Calculated properties

Calculations on an O atom (bonded to 2 In and 2 Zn; 3.37 Å from the defect) at an O vacancy (charge +2; the missing O was bonded to 1 In, 1 Ga and 2 Zn; nearest metals Zn at 1.6 Å, In at 2.3 Å, Zn at 2.3 Å, Ga at 2.7 Å and In at 3.4 Å) in amorphous InGaZnO4 (cooled at 270 K/ps) with DFT-r2SCAN (remark: such values missed their lab check; a learned potential made the glass) yield a quadrupole coupling C_Q of ¹⁷O of 1.87 MHz and a field-gradient asymmetry η of 0.32.
Calculations on an O atom (bonded to 3 In and 1 Zn; 2.62 Å from the defect) at interstitial H (charge -1; as H on metal; nearest metals Zn at 1.7 Å, In at 1.8 Å, Zn at 2.5 Å, In at 2.8 Å and Zn at 3.3 Å) in non-crystalline In-Zn oxide of metal composition In:Zn = 1:1 with HSE06 on r2SCAN geometries (remark: such values missed their lab check; a learned potential made the glass; usually not the lowest form at this charge) yield a quadrupole coupling C_Q of ¹⁷O of 1.40 MHz.
Calculations on an O atom (bonded to 1 In and 3 Ga; 3.93 Å from the defect) at interstitial H (charge +1; as a hydroxyl; nearest metals Ga at 2.5 Å, Ga at 2.6 Å, In at 2.7 Å, Ga at 2.7 Å and In at 2.9 Å) in non-crystalline In-Ga oxide of metal composition In:Ga = 1:2 with DFT-r2SCAN (remark: such values missed their lab check; a learned potential made the glass; includes a lasting rearrangement of the glass) yield a quadrupole coupling C_Q of ¹⁷O of 3.52 MHz and a field-gradient asymmetry η of 0.64.
Calculations on an O atom (bonded to 1 In and 2 Ga at 1.83 to 2.26 Å) in amorphous In-Ga-Zn oxide (In:Ga:Zn = 4:2:3) (defect-free, quenched sample 3) with LAK on r2SCAN geometries (remark: such values missed their lab check; a learned potential made the glass) yield a quadrupole coupling C_Q of ¹⁷O of 5.21 MHz.